DFT results

Formula & Space group & Theory & Energy of mixing from RhPCl2 and RhPI2 in the P3m1 structure [meV/atom] \\
\hline
Rh3P3ICl5 & P31m & HSE06+D3(BJ) & 11.68 \\